* Hf5ZrN4O6 [Cm]: PBEsol bulk modulus 189 GPa
* orthorhombic LaPSe [Pnma, No. 62]: B3LYP computed widest gap near the Fermi level 0.951 eV, computed gap between filled and empty levels 0.951 eV
* orthorhombic Al2Sr3Si2 [Immm, No. 71], Sn atom occupying a Si lattice site, 5.56% Sn: r2SCAN lattice constant a 4.220 Å, lattice constant b 4.863 Å, lattice constant c 19.22 Å, mean distance from the doped site to its 2 nearest neighbours 2.690 Å, change in volume per atom 0.763 %
* Lu2MoO6 [I-42m], (101) surface, 15.4 Å film: mBEEF electron affinity 3.51 eV
* wurtzite AlN [P6_3mc, No. 186], Se atom occupying a N lattice site, 1 in 24: r2SCAN+rVV10 (remark: doubtful: it includes the strain energy of another functional's geometry) substitution energy 6.77 eV
* IrCu6 [P-1]: r2SCAN density of states within about 0.4 eV of the Fermi level 0.482 states/eV per atom
* Sc4CSeS2 [Cmmm]: r2SCAN volume 17.1 Å³ per atom
* tetragonal NiRuMo2 [P4/mmm, No. 123], Cu atom occupying a Ni lattice site, 1 in 8: HSE06 density of states within about 0.4 eV of the Fermi level 0.466 states/eV per atom
* tetragonal Ba8Sb5Te [I-4, No. 82]: r2SCAN+SOC density of states within about 0.4 eV of the Fermi level 0.655 states/eV per atom
* rhombohedral Al2InB2As5(11-20) [R3m, No. 160], 7.6 Å film: HISS ionization energy 5.78 eV
* CaH2PbO2Br2 [Cm], Te substituting for Br (site 2 of 2), 1 in 8: r2SCAN lattice constant a 11.72 Å, lattice constant b 3.938 Å, lattice constant c 7.363 Å, mean distance from the doped site to its 2 nearest neighbours 2.873 Å, change in volume per atom 1.689 %
* tetragonal Ga2HfY2 [P4/mbm, No. 127]: PET-OMAD-S (machine-learned potential) elastic constant C44 53.11 GPa, Poisson's ratio (Hill average) 0.271, longitudinal speed of sound in a polycrystal 4.107 km/s, transverse speed of sound in a polycrystal 2.301 km/s, elastic Debye temperature 269.8 K
* tetragonal Sn4Ni3PdSr2 [P-4m2, No. 115], neutral Sn self-interstitial, 30-atom cell, from the pure elements: r2SCAN (remark: doubtful) formation energy 1.78 eV
* tetragonal Al3CoMn2 [P4/mmm, No. 123], Cd atom occupying an Al lattice site (12-fold site), 1 in 12: MACE-MPA-0 (machine-learned potential) substitution energy 1.72 eV
* cubic SnTa3 [Pm-3n, No. 223], vanadium atom occupying a Ta lattice site, 1 in 24: HSE06 density of states within about 0.4 eV of the Fermi level 0.782 states/eV per atom
* tetragonal ZnNiTi4(110) [P4/mmm, No. 123], 6.3 Å film: r2SCAN mean distance to the nearest neighbour 2.621 Å, distance between the film's outermost nuclei 4.238 Å, shortest distance between two atoms 2.425 Å
* tetragonal ZrHfCN [I-4m2, No. 119]: PBEsol density of states within about 0.2 eV of the Fermi level 0.231 states/eV per atom, shear modulus (Hill average) 193.9 GPa, Young's modulus (Hill average) 466.3 GPa, elastic constant C11 567.5 GPa, elastic constant C12 109.9 GPa, elastic constant C13 106.2 GPa
* rhombohedral CaSrNCl [R3m, No. 160]: HISS computed band gap 3.70 eV
* rhombohedral BiLi2CsBr6 [R-3, No. 148]: HISS computed smallest direct gap 4.572 eV, hole mass (harmonic mean over directions) 2.725 m_e
* Mg2Cu4Si2S2SbTe5 [P1], close pair: MS-B86bl (remark: doubtful: it includes the strain energy of another functional's geometry) interaction energy of the pair (negative for attraction) -0.308 eV
* rhombohedral Sn2In2AuSb(10-10) [R-3m, No. 166], 9.2 Å film: r2SCAN density of states within about 0.2 eV of the Fermi level 0.378 states/eV per atom
* tetragonal RhFeTi4(101) [P4/mmm, No. 123], 8.6 Å film: r2SCAN work function 3.30 eV
* rhombohedral Ca3GeN3 [R-3, No. 148], neutral N vacancy defect, 28-atom cell, from the pure elements: PBEsol formation energy 1.97 eV
* orthorhombic TaCa3N3(001) [Cmcm, No. 63], 10.2 Å film: HSE06 ionization energy 3.36 eV